Calculated properties

Calculations on Ca8Zn6CdIn (Cmmm) with PET-MAD-S 1.6 (machine-learned potential) (remark: doubtful) yield a Ca4Zn3In–Ca4Zn3Cd mixing energy (I4/mmm endmembers as reference) of 0.267 meV per atom.